Within r2SCAN+rVV10, AuTh4Se3 (space group I4/mmm) is found to have a shear modulus of 42 GPa and a Young's modulus of 112 GPa.
Y10S19 (space group P42/n) was studied in r2SCAN+rVV10, where its shear modulus equals 52 GPa and its Young's modulus equals 132 GPa.
Within r2SCAN, calcium monoaluminate (CaAl2O4) (space group Cmcm) is found to have a shear modulus of 122 GPa and a Young's modulus of 304 GPa.
cadmium metavanadate (CdV2O6) (space group Pnma) was studied in r2SCAN, where its shear modulus equals 37 GPa and its Young's modulus equals 100 GPa.
Within r2SCAN, HfZrN (space group P-3m1) is found to have a shear modulus of 83 GPa and a Young's modulus of 215 GPa.
RbScO2 (space group R-3m) was studied in r2SCAN+rVV10, where its shear modulus equals 68 GPa and its Young's modulus equals 169 GPa.
Within r2SCAN+rVV10, Ag2GeSeS2 (space group Cc) is found to have a shear modulus of 13 GPa and a Young's modulus of 35 GPa.
Within r2SCAN, HoRh6Sb4 (space group P-6m2) is found to have a shear modulus of 48 GPa and a Young's modulus of 131 GPa.
Cs2In4O7 (space group P-31m) was studied in r2SCAN, where its shear modulus equals 43 GPa and its Young's modulus equals 113 GPa.
Within PBEsol, ordered Hf0.25Ti0.75C (space group Pm-3m) is found to have a shear modulus of 187 GPa and a Young's modulus of 452 GPa.
Li7TaO6 (space group P1) was studied in r2SCAN, where its shear modulus equals 65 GPa and its Young's modulus equals 160 GPa.
Within r2SCAN, La2SbO (space group P4/nmm) is found to have a shear modulus of 35 GPa and a Young's modulus of 91 GPa.
Within r2SCAN+U, NiO2 (space group R-3m) is found to have a shear modulus of 44 GPa and a Young's modulus of 108 GPa.
BaWTeO5F2 (space group P21/c) was studied in r2SCAN, where its shear modulus equals 22 GPa and its Young's modulus equals 56 GPa.
Within r2SCAN, Y11Al20RuO48 (space group F222) is found to have a shear modulus of 108 GPa and a Young's modulus of 271 GPa.
PtW7Se16 (space group P1) was studied in r2SCAN+rVV10, where its shear modulus equals 31 GPa and its Young's modulus equals 76 GPa.
CdSbP (space group C2) was studied in r2SCAN+rVV10, where its shear modulus equals 22 GPa and its Young's modulus equals 55 GPa.
Within r2SCAN+rVV10, Co2PdNb4Se12 (space group C2/m) is found to have a shear modulus of 19 GPa and a Young's modulus of 50 GPa.
Zr2Cr4Si5 (space group Ibam) was studied in r2SCAN, where its shear modulus equals 109 GPa and its Young's modulus equals 254 GPa.
Within r2SCAN, Zr3CuN (space group Cmcm) is found to have a shear modulus of 75 GPa and a Young's modulus of 193 GPa.
V2Fe3Pt3 (space group Pmmm) was studied in r2SCAN, where its shear modulus equals 103 GPa and its Young's modulus equals 262 GPa.
Within r2SCAN+rVV10, B1 lanthanum monobismuthide is found to have a shear modulus of 31 GPa and a Young's modulus of 78 GPa.
Within r2SCAN, CaGeN (space group R-3m) is found to have a shear modulus of 35 GPa and a Young's modulus of 90 GPa.
Within r2SCAN+rVV10, Mg2HgCdS4 (space group I-42m) is found to have a shear modulus of 17 GPa and a Young's modulus of 47 GPa.